Q: What does SCAN give for NaNb4O5F (space group P4/mmm, no. 123)?
A: The DOS near EF (about ±0.4 eV) is 0.196 states/eV per atom.

Q: What does LDA (VWN) give for HfVAlC (space group P-3m1) (P-3m1 order with 0% unlike pairs)?
A: The DOS near EF (about ±0.4 eV) is 0.491 states/eV per atom.

Q: What does optB88-vdW give for LaIBr (space group P-3m1, no. 164) (P-3m1 order with 10% unlike pairs) (remark: doubtful)?
A: The DOS near EF (about ±0.4 eV) is 0.850 states/eV per atom.

Task: estimate the DFT (PBEsol) result for Si6C5Ge (space group Cm, no. 8).
Answer: DOS near EF (about ±0.4 eV) 0.082 states/eV per atom

Q: What does DFT-LDA give for NbMoSn2S8 (space group Pmm2, no. 25) (+2.25% biaxial strain in the (010) plane)?
A: The DOS near EF (about ±0.4 eV) is 0.468 states/eV per atom.

Task: estimate the r2SCAN+D3(BJ) result for TaMo3S8 (space group P-6m2, no. 187) (+4.5% uniaxial strain along [0001], other dimensions held).
Answer: DOS near EF (about ±0.4 eV) 0.165 states/eV per atom, strain energy 4.819 meV/atom and uniaxial stress (tension positive) 1.612 GPa

Task: estimate the DFT (r2SCAN) result for TiMoCo4 (space group R-3m, no. 166) (remark: doubtful).
Answer: DOS near EF (about ±0.4 eV) 1.109 states/eV per atom, spin polarization around the Fermi energy -25.65 % and highest spin moment of any atom 1.748 μB

Q: What does DFT (PBE) give for Au7In3Sn2Bi3 (space group P3m1, no. 156) (-1.5% biaxial strain in the (0001) plane)?
A: The DOS near EF (about ±0.4 eV) is 0.430 states/eV per atom, the strain energy is 0.800 meV/atom and the mean in-plane stress σ∥ (positive = tensile) is -0.157 GPa.

Task: estimate the DFT (PBEsol) result for antimony (Sb) (space group P4/mmm, no. 123).
Answer: DOS near EF (about ±0.4 eV) 0.508 states/eV per atom

Q: What does DFT (PBE) give for Fe2Co2PtNi7 (space group Pmm2, no. 25) (+4.5% biaxial strain in the (001) plane, other dimensions held)?
A: The DOS near EF (about ±0.4 eV) is 1.127 states/eV per atom, the spin polarization around the Fermi energy is -62.86 %, the highest spin moment of any atom is 2.918 μB, the strain energy is 53.41 meV/atom and the mean in-plane stress σ∥ (positive = tensile) is 15.02 GPa.

Q: What does DFT (PBEsol) give for ZrTi7Si8 (space group Amm2, no. 38) (-2.4% biaxial strain in the (100) plane)?
A: The DOS near EF (about ±0.4 eV) is 0.593 states/eV per atom, the strain energy is 10.77 meV/atom and the mean in-plane stress σ∥ (positive = tensile) is -4.772 GPa.

Q: What does DFT (PBEsol) give for molybdenum antimonide (Mo3Sb7) (space group Im-3m, no. 229) (+1% uniaxial strain along [111])?
A: The DOS near EF (about ±0.4 eV) is 0.839 states/eV per atom, the strain energy is 1.134 meV/atom and the uniaxial stress (tension positive) is 1.724 GPa.